Simulation summary

[CHGNet 0.3.0 (machine-learned potential)] ordered PbMg3Se2Te1.5S0.5 (Fmm2, no. 42), biaxially strained by -1% in the (001) plane: V/N = 31.7 Å3/atom
[PBEsol] CsPH (C2/m): lowest ω_opt(Γ) (< 0 if imaginary) = 50.71 cm^-1
[HSE06] ordered Mg0.5Cd0.5Se (I-42d, no. 122): mass density = 4.437 g/cm^3, mean distance to the closest neighbouring atom = 2.595 Å, lattice parameter along the a axis = 6.034 Å, lattice parameter c = 12.12 Å, mean distance between the magnesium site and the 4 closest atoms = 2.572 Å
[r2SCAN+rVV10] Co3Pt2Si5 (P4/mmm, no. 123): DOS within ~0.2 eV of EF = 0.624 states/eV per atom
[MACE-MPA-0 (machine-learned potential)] Cd2Hg3S3Se2 (R-3m): V/N = 22.7 Å3/atom
[r2SCAN+rVV10] CoNiSi2 (P2_1/m, no. 11): magnetic moment = 0.12 μ_B/atom
[PET-OMat-S (machine-learned potential)] Pd2Ge3 (P6_3/mmc, no. 194): lowest ω_opt(Γ) (< 0 if imaginary) = 35.76 cm^-1
[rev-vdW-DF2] W4Se5S3 (Cm), -1.5% uniaxial strain along [010]: V/N = 19.5 Å3/atom